Computed values

beta-Ga2O3 (C2/m), Be on Ga's site next to a vacancy of Ga, charge -1, spin 1/2, on the Ga site with 4 O at a mean 1.84 Å and the Ga site with 6 O at a mean 2.00 Å, about C1 symmetry, nucleus: Ga with 4 O at 1.81 to 1.85 Å, 4.07 Å from the atom with the most spin
functional: r²SCAN on HSE06 geometries
remark: this charge is never the stable one; the ground state is unsure
quadrupole coupling eQVzz/h of ⁶⁹Ga: -19.9 MHz
net spin on the atom (in its Voronoi cell): 0.001 electrons